According to PBE, FeNi2O3 [P-3m1] (+1.6% biaxial strain parallel to (10-10)) (remark: not the ground state) has a density of states N(E) averaged over approximately EF ± 0.2 eV of 0.787 states/eV per atom, a spin polarisation in the vicinity of the Fermi level of -52.94 % and a largest atomic spin magnetic moment of 3.627 μ_B.
According to PET-OMat-S (machine-learned potential), Ti3SiO8 [C2/m] (-0.8% biaxial strain parallel to (001)) has an elastic strain energy of 1.472 meV/atom and an average in-plane stress (tensile positive) of -2.991 GPa.
According to PBE0, Sc2InAlN4 [I-4m2] (-0.8% biaxial strain parallel to (100)) has a calculated energy band gap of 3.28 eV.
When V (Im-3m) is measured, the bulk modulus is 157 GPa (adiabatic). At the PBE level, bcc V shows an incompressibility of 190 GPa.
At the optB88-vdW level, Hf3ZrO8 [P1] (remark: doubtful) shows a directionally averaged hole effective mass (harmonic mean) of 2.453 m_0.
At the HSE06 level, ScGaN2 [P4/mmm] (ε_[100] = -0.8%, uniaxial) shows a calculated minimum direct band gap of 1.393 eV.
At the PBE+U level, Ba2SrV6O15 [C2] shows a formation energy from the elements of -2.75 eV per atom.
At the LDA level, NiCu2 [Fm-3m] (in the unit cell of NiPt2) (remark: without LO-TO splitting) shows a top zone-centre optical mode of 204 cm-1.
According to r2SCAN, Sn2TiZrO6 [P4/mmm] has a directionally averaged hole effective mass (harmonic mean) of 0.387 m_0.
According to r2SCAN, MoReS4 [P-6m2] has a density of states N(E) averaged over approximately EF ± 0.2 eV of 0.596 states/eV per atom.
At the PBEsol level, MnSe [P63/mmc] (on the lattice of NiSe) shows a mean NN distance of 2.463 angstrom and a mean distance between the manganese site and the 8 closest atoms of 2.485 angstrom.
At the PBE level, L12 Fe3Pd [Pm-3m] (remark: doubtful: it includes the strain energy of another functional's geometry) shows a formation energy from the elements of 0.07 eV per atom.
According to PET-OMat-S (machine-learned potential), LaScIr4 [F-43m] has an incompressibility of 188 GPa.
According to rVV10+SOC, PbGa2Te4 [I-4m2] has a density of states N(E) averaged over approximately EF ± 0.2 eV of 0.687 states/eV per atom.
At the SevenNet-0 (machine-learned potential) level, W2GeSi3 [C2/m] (+1.5% uniaxial strain along [100]) shows an elastic strain energy of 1.661 meV/atom and a uniaxial normal stress (compression negative) of 2.535 GPa.
According to PBE, FePt2Ni [P4/mmm] has a formation energy from the elements of -0.22 eV per atom.
At the PBE+U level, CdMnTe2 [Cm] (+3% strain along [100], no Poisson relaxation) shows a magnetization M of 0.00 μB/atom.
Measurements on Tl (P63/mmc) find a bulk modulus of 36.6 GPa (piston-cylinder compression). At the r2SCAN level, Tl [P63/mmc] shows an incompressibility of 32 GPa.
According to MACE-MPA-0 (machine-learned potential), Sr2ZrSnO6 [P4/mbm] has an average volume per atom of 14.0 Å³/atom.
When TlCl (Pm-3m) is measured, the formation enthalpy is -49.37 kcal/mol (298 K). According to PET-MAD-S 1.6 (machine-learned potential), B2 TlCl has a formation energy from the elements of -1.20 eV per atom.
According to LDA, MgZnSi2O6 [Cm] (+1.5% biaxial strain parallel to (100)) has an elastic strain energy of 4.693 meV/atom and an average in-plane stress (tensile positive) of 5.045 GPa.
According to PET-OMat-S (machine-learned potential), Zr3Mo2N5 [R-3m] (remark: without LO-TO splitting) has a top zone-centre optical mode of 546 cm-1.
According to SevenNet-l3i5 (machine-learned potential), SiSn [Cm] (ε_[010] = -3%, uniaxial) has an elastic strain energy of 5.428 meV/atom and a uniaxial normal stress (compression negative) of -2.104 GPa.
As measured, LiTaO3 (R3c) has a band gap of 4.8 eV. At the LAK level, ferroelectric LiTaO3 shows a calculated energy band gap of 4.48 eV.